Formula  Symmetry  System  Theory  Remark  Result
MgTiV(PO4)3  R3c  -  Boltzmann equation in r²SCAN+U  without scattering by spins  ratio of κph along the most conductive direction to that along the least conductive (300 K, Boltzmann equation, r²SCAN+U) 1.16; lowest directional κL at 300 K (r2SCAN+U, phonon BTE) 3.10 W m⁻¹ K⁻¹; average κ_lat (r2SCAN+U, 300 K) 3.37 W m⁻¹ K⁻¹
PbGa2O5  Cmcm  gap: HSE06, wavelength: 589, thickness: 500  r²SCAN with independent particles and HSE06's gap  -  spread of the absorption onset energy E_onset between polarisations 0.06 eV; α(589 nm) 0.00 per μm; photovoltaic efficiency limit for an absorber thickness of 500 nm 3.4 %; electronic contribution to the relative permittivity at the independent-particle level 4.18
Cu2BeSiTe4  I-42m  -  HSE06+D3  -  calculated bandgap 0.91 eV
lead metagermanate  R-3  -  HSE06+D3  -  magnetic moment per atom 0.00 μB per atom
Zn3SeS2  Cc  -  r2SCAN  -  largest principal value of the r2SCAN BTE lattice thermal conductivity tensor at 300 K 19.35 W m⁻¹ K⁻¹; κL(isotopically pure)/κL(natural) − 1 (r2SCAN, 300 K) 5.3 %
RaMo3O10  P21/c  -  r²SCANh  -  magnetic moment per atom 0.00 μB per atom
NdRh3B2  P6/mmm  -  isotropic Eliashberg theory in r²SCAN  -  superconducting critical temperature Tc (isotropic Migdal–Eliashberg, r2SCAN, with any spin–orbit coupling correction) 4.0 K
RuP3  P-1  -  HSE06  -  calculated bandgap 1.97 eV
PbSnSe2  R-3m  -  r2SCAN  -  calculated bandgap 0.10 eV
V3O2Te4 (001)  C2/m  -  r2SCAN  perhaps lowered by a distortion  E_surf 0.34 J/m2
TaMo4 (100)  I4/m  -  r2SCAN  -  E_surf 3.38 J/m2
Ba2BiInSe5  Cmc21  -  r²SCAN+rVV10  -  lowest optic-mode frequency ω_opt,min 31 cm^-1; wavenumber of the highest vibrational mode at the Brillouin zone center with TO–LO splitting 238 cm^-1